When the hydrogen-lithium pair (H_i–Li_Ga) in beta-gallium oxide (charge +1, spin 1, on the Ga site with 4 O at a mean 1.84 Å, about Cs symmetry, nucleus: Ga with 6 O at 1.93 to 2.07 Å, 2.0 Å from the atom with the most spin, mean of 2 alike) is calculated with PBEsol on HSE06 geometries (remark: the isotropic part lacks core polarization), the A_iso(⁶⁹Ga) is -29.4 MHz and the anisotropic part (A∥ − a_iso)/2 of the ⁶⁹Ga hyperfine interaction is -0.25 MHz. When the manganese-lithium pair (Mn_Ga–Li_Ga) in α-gallium nitride (charge +1, spin 1/2, about Cs symmetry, nucleus: Ga with 4 N at 1.93 to 1.95 Å, 5.19 Å from the atom with the most spin) is calculated with PBEsol on HSE06 geometries (remark: the ground state is unsure; may not be the lowest state of this charge; may be spin-contaminated; the isotropic part lacks core polarization), the A_iso(⁶⁹Ga) is 67.8 MHz and the anisotropic part (A∥ − a_iso)/2 of the ⁶⁹Ga hyperfine interaction is -1.95 MHz.